First-principles data

With r²SCAN+rVV10, we obtain for a parallel-plate capacitor of wurtzite-type AlN(0001) with both Mo(110) plates grounded (6 cation planes thick, bcc Mo strained to fit the film, abrupt single-domain model, at the interface that the polarization points toward) (remark: not checked against measurements) a surface density of contacts between the film's Al and the electrode's Mo of 26.4 per nm², a minimum d(Al–Mo) across the interface (film Al, electrode Mo) of 2.75 Å and an average Al–Mo contact length (Al in the film, Mo in the electrode) of 3.00 Å.